First-principles data

We ran r2SCAN meta-GGA on ordered Hf1.5Ti0.5Pt3 in Amm2 (-1% (001) biaxial strain) and found that its V/N is 17 Å³ per atom.
When Ir2NiCu2Al5 in Cm is calculated with DFT (PBEsol), the V/N is 14 Å³ per atom.